Within rev-vdW-DF2, the bond scission of adsorbed CH₂CHCCH that gives CH₂CHCC* and H* on ruthenium (101̄5) (remark: not checked against measurements) is found to have a reaction energy (each species adsorbed separately) of -0.49 eV. Within rev-vdW-DF2, B–H bond scission of BH* to B* + H* over Mo(110) (remark: not checked against measurements) is found to have a reaction energy (each species adsorbed separately) of -0.02 eV. the reaction CH2C(O)O* + O* → CHC(O)O* + OH* on Ir(211) was studied in RPBE//rev-vdW-DF2 (remark: not checked against measurements), where its reaction energy (each species adsorbed separately) equals 0.26 eV. Within r2SCAN+rVV10//rev-vdW-DF2, the reaction Mo(NH2)(HF)F5* → Mo(NH2)F5* + HF* on Mo/N-terminated β-Mo2N(001) (remark: this method puts whole depositions too far uphill; may include the slab's own magnetism) is found to have a reaction energy (each species adsorbed separately) of -0.03 eV. the surface reaction CHNH* → CNH* + H* on the Al-terminated γ-TiAl(110) surface was studied in rev-vdW-DF2 (remark: not checked against measurements), where its reaction energy (each species adsorbed separately) equals -0.34 eV. Within rev-vdW-DF2 on r2SCAN+rVV10 geometries, the reaction Si-O + HF → Si-F + H-O of one molecule with one Si-O bond in SiO₂ (amorphous, ordinary density, from bond switching) (for one representative 1.61 Å Si–O bond, attacked Si coordinated by 4 O, leaving O by 2 Si, Si–O–Si angle 141°) (remark: the same calculation in r2SCAN+rVV10 missed its lab check on reaction energies; the glass is a bond-switching model) is found to have a reaction energy (from the free gas and the empty glass, negative if favourable) of 0.26 eV. the bond scission of adsorbed SiHF that gives SiF* and H* on rhodium (211) was studied in rev-vdW-DF2 (remark: not checked against measurements), where its reaction energy (each species adsorbed separately) equals -1.19 eV. Within optB88-vdW//rev-vdW-DF2, the bond scission of adsorbed NH₂NH that gives NHNH* and H* on copper (111) (remark: not checked against measurements) is found to have a reaction energy (each species adsorbed separately) of 0.77 eV. Co(CO)(NO)* → Co(CO)* + NO* on Co/Si-terminated CoSi(100) was studied in optB88-vdW//rev-vdW-DF2 (remark: this method puts whole depositions too far uphill), where its reaction energy (each species adsorbed separately) equals 0.62 eV. Within r2SCAN+rVV10, the reaction O-H* + Hf(MeCp)2Me(OMe) → O-Hf(MeCp)2(OMe)* + CH4 (Hf(MeCp)2Me(OMe) = methoxo(methyl)bis(methylcyclopentadienyl)hafnium) at a full inhibitor layer of butylphosphonic acid (bound by BuPO3H2 + OH* → PC4H10O3* + H2O; 3.3 per nm²), less one molecule per cell, on amorphous HfO2 with 6.7 OH per nm² (1.19 nm² cell) (remark: not checked against measurements; a product has no bond to the surface, and might desorb; a surface atom is drawn up, over an unknown barrier; one patch of a glass that a learned potential made) is found to have a reaction energy (from the separated reactants to the adsorbed products) of -1.64 eV. H₂O* → OH* + H* on O-precovered, Al-terminated RuAl(100) (20.5 O/nm²) (lateral cell area: 1.07 nm²) was studied in rev-vdW-DF2 (remark: not checked against measurements; the surface itself rearranges; an adsorbed state may be short-lived; the layer rearranges into a higher form than its reference, and a lower one may exist; the layer has a lower arrangement that the search missed; may include a further rebuilding of the surface), where its reaction energy (each species adsorbed separately) equals -1.91 eV. The reaction HfCp(OMe)3 → Hf(OMe)3* + C5H5* (HfCp(OMe)3 = (cyclopentadienyl)trimethoxohafnium) on clean (0001) surface of cobalt (slab cell with a surface area of 0.84 nm²) was studied in r2SCAN+rVV10 (remark: not checked against measurements), where its reaction energy (from the separated reactants to the adsorbed products, with the surface annealed) equals -2.59 eV.